Calculated properties

## bare TiN(100), dicobalt hexacarbonyl tert-butylacetylene adsorbed on a full inhibitor layer of aniline (bound by aniline → C6H6N* + ½ H2; 4.5 per nm²), 1.78 nm² cell
transition-state theory on optB88-vdW//r2SCAN+rVV10 results
remark: not checked against measurements; with estimated vibrations
log10[k$_{des}$,mol (s⁻¹)] at 150 °C: 10.5
log10[k$_{des}$,mol (s⁻¹)] at 250 °C: 12.2

## clean (111) facet of Rh, reaction Ru(tmm)(CO)3 → C7H5O3Ru* + H* (by C-H scission; Ru(tmm)(CO)3 = tricarbonyl(trimethylenemethane)ruthenium) at a full inhibitor layer of (dimethylamino)trimethylsilane (bound by SiMe3(NMe2) → SiC5H14N* + ½ H2; 2.0 per nm²), less one molecule per cell,, 0.99 nm² supercell, gas pressure 10 Pa
transition-state theory on optB88-vdW//r2SCAN+rVV10 results
remark: not checked against measurements; assumes that the H is carried off; crowded by its periodic images; its electronic state is in doubt; r2SCAN+rVV10's magnetism here may be an artefact; with estimated vibrations
log10 of the net turnover frequency in s⁻¹ at 150 °C, neglecting competing reactions: 4.2
log10 of the net turnover frequency in s⁻¹ at 250 °C, neglecting competing reactions: 4.2
log10 of the net turnover frequency in s⁻¹ at 350 °C, neglecting competing reactions: 4.1

## clean (0001) facet of Co, reaction Ru(cymene)(chd) → Ru(cymene)* + chd* (Ru(cymene)(chd) = (1,3-cyclohexadiene)(p-cymene)ruthenium), 1.47 nm² supercell, gas pressure 10 Pa
transition-state theory on r2SCAN+rVV10 results
remark: this method missed its lab check on sticking probabilities; a lower, reacted state exists
E$_{a}$(from adsorbed state, 250 °C) in the Arrhenius rate law: 1.03 eV
log10 of the forward prefactor in s⁻¹ at 250 °C, with the adsorbed state as the initial state: 13.8
lg(k/s⁻¹) for the reaction starting from the adsorbed state, 250 °C: 3.9
log10 of the backward rate constant (s⁻¹) at 250 °C: -12.5
log10 of the probability of reaction per gas-surface collision at 250 °C: -0.4

## hydroxylated rutile SnO$_{2}$(110) (4.7 terminal and 4.7 bridging OH per nm²), reaction O-H* + Ru(tmm)(CO)3 → O-Ru(CO)3(tmm·H)* (Ru(tmm)(CO)3 = tricarbonyl(trimethylenemethane)ruthenium), lateral cell area: 1.29 nm²
HSE06-D3(BJ)//r2SCAN+rVV10 results
remark: not checked against measurements; other bonds change too; sensitive to the slab's thickness
E(adsorbed products) − E(separated reactants): -0.32 eV

## bare W(110), reaction Ru(tmm)(CO)3 → Ru(tmm)(CO)2* + CO* (Ru(tmm)(CO)3 = tricarbonyl(trimethylenemethane)ruthenium) at a full inhibitor layer of butanethiol (bound by BuSH → C4H9S* + ½ H2; 6.1 per nm²), 1.48 nm² cell, gas at 10 Pa
transition-state theory on rev-vdW-DF2//r2SCAN+rVV10 results
remark: not checked against measurements; from a constrained structure, not a true saddle; the final products' energy is unknown; the inhibitors move aside, over an unknown barrier; the top may be a constrained point on the way into the layer; with estimated vibrations
log10 of the net turnover frequency in s⁻¹ at 150 °C, neglecting competing reactions: -71.9
log10 of the net turnover frequency in s⁻¹ at 250 °C, neglecting competing reactions: -58.8
log10 of the net turnover frequency in s⁻¹ at 350 °C, neglecting competing reactions: -49.8

## a-Al$_{2}$O$_{3}$ with a surface OH coverage of 7.2 per nm², reaction [C6H5N]H* + ZnEt2 → [C6H5N]ZnEt* + C2H6 (ZnEt2 = diethylzinc) at a full inhibitor layer of aniline (bound by aniline + OH* → C6H6N* + H2O; 4.5 per nm²), less one molecule per cell,, 1.11 nm² supercell, gas pressure 10 Pa
transition-state theory on HSE06-D3(BJ)//r2SCAN+rVV10 results
remark: not checked against measurements; an unconfirmed saddle; crowded by its periodic images; one patch of a glass that a learned potential made; the separated products may be too high; the slab has a lower form; with estimated vibrations
log10 of the net turnover frequency in s⁻¹ at 150 °C, neglecting competing reactions: -12.3
log10 of the net turnover frequency in s⁻¹ at 250 °C, neglecting competing reactions: -10.3
log10 of the net turnover frequency in s⁻¹ at 350 °C, neglecting competing reactions: -9.0

## clean (111) face of CoSi$_{2}$ exposing a Si-Co-Si triple layer, inhibitor layer of aniline (bound by aniline → C6H6N* + H*), supercell area 1.10 nm², surface density 0.9 molecules per nm²
r2SCAN+rVV10 results
A$_{vdW}$/A$_{surface}$, with A$_{vdW}$ the area covered by the molecules' van der Waals spheres: 0.32
maximum gap diameter, d$_{max}$: 5.8 angstrom
mean thickness of the molecular layer, from the surface to each molecule's top atom: 5.0 angstrom

## bare Mo(110), reaction C4H9S* → C4H9* + S* at a full inhibitor layer of butanethiol (bound by BuSH → C4H9S* + ½ H2; 5.9 per nm²), 1.54 nm² cell
optB88-vdW//r2SCAN+rVV10 results
remark: r2SCAN+rVV10 missed its lab check on layers' densities and losses; the products may lie far above their lowest places
reaction energy to the adsorbed products: -0.14 eV